First-principles data

r²SCAN+rVV10 gives an interstitial P atom (P_i) in rhombohedral Pr3Th5As8 in R-3m (remark: 4f moments left out) a volume that one added P atom takes up of 22.0 Å³ and a change of the cell's net moment with one P atom added of 0.00 μB.
DFT-r2SCAN gives an interstitial P atom (P_i) in orthorhombic Mn2FeGe3 in Cmmm (remark: with one Ge atom pushed out of its site) a volume that one added P atom takes up of 2.6 Å³.
DFT-r2SCAN predicts that interstitial P in Zn3N2 in Ia-3 (remark: with one N atom pushed out of its site) has a volume that one added P atom takes up of 25.6 Å³.
DFT-r2SCAN gives interstitial P in Mg2Cd3In6 in P-1 a volume that one added P atom takes up of 29.0 Å³ and a change of the cell's net moment with one P atom added of 0.00 μB.
DFT-r2SCAN gives interstitial P in L12 HfAl3 in Pm-3m a volume that one added P atom takes up of 17.0 Å³ and a change of the cell's net moment with one P atom added of 0.00 μB.
r²SCAN+U gives interstitial P in Ba6La2Fe4O15 in Cc a volume that one added P atom takes up of 37.1 Å³ and a change of the cell's net moment with one P atom added of 1 μB.
DFT-r2SCAN predicts that an interstitial P atom (P_i) in tetragonal ScTi2Al5 in I4/mmm has a volume that one added P atom takes up of 16.6 Å³ and a change of the cell's net moment with one P atom added of 1.89 μB.
DFT-r2SCAN gives an interstitial P atom (P_i) in cubic Fe7InN2 in Fm-3m a volume that one added P atom takes up of 10.8 Å³ and a change of the cell's net moment with one P atom added of -1.26 μB.